## gaseous ZrFCl, name: chlorofluorozirconium
B2GP-PLYP-D3(BJ)//ωB97X-D3(BJ) results
remark: not checked against measurements
adiabatic ionization energy: 7.21 eV

## gaseous SO2, name: sulfur dioxide
ωB97M-V//ωB97X-D3(BJ) results
remark: not checked against measurements
adiabatic ionization energy: 12.37 eV
vertical electron affinity: 0.79 eV
anion vertical detachment energy: 1.49 eV

## gaseous GeCl3(NH3), name: amminetrichlorogermanium
ωB97M-V//ωB97X-D3(BJ) results
remark: not checked against measurements
adiabatic ionization energy: 6.47 eV

## gaseous Mn(CO)3, name: tricarbonylmanganese
CCSD(T)//ωB97X-D3(BJ) results
remark: a large triples correction; spin-contaminated
adiabatic ionization energy: 6.55 eV

## gaseous ZrClBr3, name: tribromochlorozirconium
CCSD(T)//ωB97X-D3(BJ) results
remark: not checked against measurements
adiabatic ionization energy: 10.50 eV
vertical electron affinity: 1.21 eV
adiabatic electron affinity: 1.73 eV
anion vertical detachment energy: 2.15 eV

## gaseous Rh(CO)(CNMe), name: carbonyl(methyl isocyanide)rhodium
r²SCAN-D4//ωB97X-D3(BJ) results
remark: not checked against measurements; a ground state's spin is unsure
adiabatic ionization energy: 6.86 eV

## gaseous GaCl(NMe2)2, name: chlorobis(dimethylamido)gallium
PBE0-D3(BJ)//ωB97X-D3(BJ) results
remark: not checked against measurements
adiabatic ionization energy: 7.63 eV
adiabatic electron affinity: 0.65 eV
anion vertical detachment energy: 1.89 eV

## gaseous MoF3Cl2, name: dichlorotrifluoromolybdenum
ωB97M-V//ωB97X-D3(BJ) results
remark: not checked against measurements
adiabatic ionization energy: 9.75 eV
vertical electron affinity: 3.25 eV
adiabatic electron affinity: 3.79 eV
anion vertical detachment energy: 4.22 eV

## gaseous AsMe2(iPr), name: isopropyldimethylarsine
r²SCAN-D4//ωB97X-D3(BJ) results
adiabatic ionization energy: 7.65 eV

## gaseous Mo(iPrCp)2H, name: hydridobis(isopropylcyclopentadienyl)molybdenum
PBE0-D3(BJ)//ωB97X-D3(BJ) results
remark: not checked against measurements; a ground state's spin is unsure
adiabatic ionization energy (the cation is rearranged): 5.76 eV

## gaseous RhBr3, name: rhodium tribromide
ωB97M-V//ωB97X-D3(BJ) results
remark: not checked against measurements; a ground state's spin is unsure; the ion may have a lower form
adiabatic ionization energy: 9.73 eV

## gaseous Ru(MeCp)2, name: bis(methylcyclopentadienyl)ruthenium
r²SCAN-D4//ωB97X-D3(BJ) results
remark: not checked against measurements
adiabatic ionization energy: 6.85 eV

## gaseous CoCp(CNMe), name: (cyclopentadienyl)(methyl isocyanide)cobalt
B2GP-PLYP-D3(BJ)//ωB97X-D3(BJ) results
remark: not checked against measurements
adiabatic ionization energy: 6.59 eV
adiabatic electron affinity: 0.28 eV

## gaseous RuBr2(CO)2, name: dibromodicarbonylruthenium
ωB97M-V//ωB97X-D3(BJ) results
remark: not checked against measurements; a ground state's spin is unsure
adiabatic ionization energy: 9.07 eV

## gaseous CrO2I2, name: diiododioxochromium
ωB97M-V//ωB97X-D3(BJ) results
remark: not checked against measurements; unsure, as CCSD(T) disagrees; the double hybrid and the other functionals disagree
adiabatic ionization energy (the cation is rearranged): 9.39 eV
adiabatic electron affinity: 4.30 eV

## gaseous RuF5, name: ruthenium pentafluoride
ωB97M-V//ωB97X-D3(BJ) results
remark: not checked against measurements
adiabatic ionization energy: 12.34 eV
vertical electron affinity: 4.27 eV